Computed values

CaSiF6 [R-3, rhombohedral]; r²SCAN+rVV10; magnetization M 0.00 μ_B/atom
Tb2NiBi4 [P-4m2, tetragonal]; r²SCAN+rVV10 (remark: 4f moments left out); magnetization M 0.00 μ_B/atom
TaReSi [P-62m], (20-21) surface; r²SCAN+rVV10; surface energy 2.63 J m-2
ScTaC [P-3m1, trigonal]; r2SCAN meta-GGA; ΔE_f -0.64 eV/atom
EuMg2Ag [Cmcm, orthorhombic], (010) surface; r2SCAN meta-GGA (remark: on (010), N next to Eu, H to Eu and Mg); r2SCAN activation energy for dissociation of adsorbed NH3 0.96 eV; r2SCAN activation energy for NH3 dissociation from the gas phase 0.21 eV; transition-state (TS) energy for NH3 splitting at the r2SCAN level 0.208 eV
AlTi4N3 MAX phase, (10-10) surface; the study of adsorption in HSE06+D4 (starting from r²SCAN's structures); ΔE_ads of H (HSE06-D4) -0.92 eV; energy of adsorption of OH from the D4-corrected HSE06 hybrid functional -1.95 eV; E_ads(H) − E_ads(OH) (HSE06+D4) 1.03 eV
Sr7AgPd24O32 [Im-3, cubic], (110) surface; r2SCAN meta-GGA; surface energy 1.61 J m-2
Ta3AlC [Cmcm], dilute Pd solute; r2SCAN meta-GGA; enthalpy of dissolution per Pd atom -0.06 eV; enthalpy of solution of Pd at saturation 1.68 eV; V(cell with one Pd solute) − V(pristine cell) 0.9 Å3
Y5Sb3 [P6_3/mcm, hexagonal]; r2SCAN meta-GGA; shear modulus μ 41 GPa; elastic modulus 104 GPa
Nd2Au2Zn15 [R-3m], (0001) surface; RPBE; RPBE molecular adsorption energy of CO -0.51 eV
Ca2TiO4 [I4/mmm]; HSE06 hybrid DFT; ΔE_f -3.16 eV/atom
Cd3Zn2TeSe4 [Imm2, orthorhombic], point defect Cu_i; r²SCAN+rVV10; change in cell volume induced by one extra copper atom 16.4 Å3; Δμ_tot of the cell upon incorporation of a single Cu atom 0.00 Bohr magnetons
La3Ru [Pnma], (011) surface; r2SCAN meta-GGA; workfunction 2.58 eV
Lu2MgTe4 [Fd-3m, cubic]; r²SCAN+rVV10; ΔE_f -1.40 eV/atom
Zn2SiO4 [I-42d, tetragonal], point defect Al_Si; r²SCAN, against HSE06's band edges; defect acceptor level above the valence band edge 1.63 eV; trap depth of the deepest defect level, relative to the nearest band edge 1.63 eV
Ba2Ag2Se3 [C2/m, monoclinic]; r²SCAN+rVV10; average volume per atom 28.1 Å3/atom
CdAlSbTe [R3m]; HSE06 hybrid DFT; calculated VBM–CBM gap 1.75 eV
CaGa4O7 [C2/c, monoclinic]; r²SCAN+rVV10; mass density 4.45 g cm⁻³; E_hull (compound itself excluded from the hull) 27 meV per atom; energy of cohesion 5.20 eV/atom
LiBeP [P4/nmm, tetragonal]; r2SCAN meta-GGA; calculated VBM–CBM gap 1.52 eV
Sc4Ir3Zn [I4/mmm, tetragonal], (114) surface; r2SCAN meta-GGA; workfunction 3.88 eV
Ag2CdSiTeSe3 [Cm], (111) surface; r²SCAN+rVV10; surface energy 0.42 J m-2
BaPd2Sb2 [I4/mmm, tetragonal], (116) surface; r²SCAN+rVV10; workfunction 3.65 eV
Ta3Ga2N [P4132]; r²SCAN+rVV10; bulk elastic modulus 233 GPa
Co4MnS8 [C2/m, monoclinic], (20-1) surface; r2SCAN meta-GGA; surface energy 0.51 J m-2
DyCoSn [Pnma]; r²SCAN+rVV10 (remark: 4f moments left out); maximum atomic magnetic moment μ_max 1.58 Bohr magnetons; saturation magnetization 0.00 T; spin polarization ratio at the Fermi energy (absolute value) 0.00 %; energy change from FM to the most stable non-FM ordering -64 meV per magnetic atom
spinel MgSc2Te4; r2SCAN meta-GGA; calculated VBM–CBM gap 0.77 eV
rock salt ZrC [Fm-3m, cubic]; r2SCAN meta-GGA; shear modulus μ 172 GPa; elastic modulus 413 GPa; vs experiment: shear modulus = 170 GPa (single crystal), Young's modulus = 382 GPa (cubic, 293 K)
Cs3BaEu4Mo8O32 [F222]; r2SCAN meta-GGA; mass density 5.21 g cm⁻³; E_hull (compound itself excluded from the hull) -8 meV per atom; energy of cohesion 5.67 eV/atom; DOS at E_F 0.32 per eV per atom
Fe4Co8Ga3Ge [R-3m, rhombohedral]; r2SCAN meta-GGA; maximum atomic magnetic moment μ_max 2.99 Bohr magnetons; saturation magnetization 1.35 T; spin polarization ratio at the Fermi energy (absolute value) 40 %; energy change from FM to the most stable non-FM ordering 92 meV per magnetic atom
HoRhZn [Pnma, orthorhombic]; r2SCAN meta-GGA; ΔE_f -0.80 eV/atom
Hf4Co2In5 [P2/m, monoclinic], (001) surface; r2SCAN meta-GGA; surface energy 1.31 J m-2
hcp Mg, ISPIN = 1; r2SCAN meta-GGA; ΔE_f 0.00 eV/atom